| formula | method | remark | Zr atom height h relative to the outer atomic plane of the sheet at charge +1 [angstrom] | q_Bader(Zr), charge state +1 [e] | separation between the Zr atom and its closest neighbour, Te, for q = 0 [angstrom] | Zr atom height h relative to the outer atomic plane of the sheet at charge 0 [angstrom] | q_Bader(Zr), charge state 0 [e] | separation between the Zr atom and its closest neighbour, Te, for q = -1 [angstrom] |
|---|---|---|---|---|---|---|---|---|
| an adatom of Zr on free-standing monolayer 2H-MoTe2 | HSE06 | the same atoms are lower as another defect; such sites, shapes and spins missed their lab check | 1.76 | 1.09 | 2.78 | 1.70 | 1.14 | 2.79 |